Co5Ru (Cm, #8) by r²SCAN -> ρλ product along the least favorable axis 19.3 ×10⁻¹⁶ Ω m², degree of transport spin polarisation 38 %
HfNbS4 (C2/m) by r²SCAN+rVV10 -> ρλ product along the least favorable axis 178 ×10⁻¹⁶ Ω m²
Zr3Ti3NiAs2 (P-62m, #189) by r²SCAN -> ρλ product along the least favorable axis 38.2 ×10⁻¹⁶ Ω m²
Mn5Al (Cmmm) by r²SCAN -> ρλ product along the least favorable axis 14.8 ×10⁻¹⁶ Ω m², degree of transport spin polarisation 4 %
PdTeSe (P21/m) by r²SCAN -> ρλ product along the least favorable axis 22.0 ×10⁻¹⁶ Ω m²
LaY2Ni (P4/mmm, #123) by r²SCAN -> ρλ product along the least favorable axis 17.3 ×10⁻¹⁶ Ω m²
Pt5Zn6 (Immm) by r²SCAN -> ρλ product along the least favorable axis 27.6 ×10⁻¹⁶ Ω m²
MgRh3In3 (R-3m, #166) by r²SCAN -> ρλ product along the least favorable axis 19.9 ×10⁻¹⁶ Ω m², degree of transport spin polarisation 9 %
Sr3Pd3In8 (C2/m, #12) by r²SCAN -> ρλ product along the least favorable axis 39.2 ×10⁻¹⁶ Ω m²
Ta4Al5 (I4/mmm, #139) by r²SCAN -> ρλ product along the least favorable axis 22.4 ×10⁻¹⁶ Ω m²
Ti4VPd (C2/m, #12) by r²SCAN -> ρλ product along the least favorable axis 25.8 ×10⁻¹⁶ Ω m²
Mg2RuB6 (Pbam, #55) by r²SCAN -> ρλ product along the least favorable axis 51.5 ×10⁻¹⁶ Ω m²
ordered Mg2In2.5Al0.5 (P4/mmm, #123) by r²SCAN -> ρλ product along the least favorable axis 11.5 ×10⁻¹⁶ Ω m²
ZnGa2Al (P4/mmm, #123) by r²SCAN -> ρλ product along the least favorable axis 6.29 ×10⁻¹⁶ Ω m²
MgNiAl4 (Cmcm) by r²SCAN -> ρλ product along the least favorable axis 21.1 ×10⁻¹⁶ Ω m²
Ba2GaSn2 (C2/m, #12) by r²SCAN -> ρλ product along the least favorable axis 105 ×10⁻¹⁶ Ω m²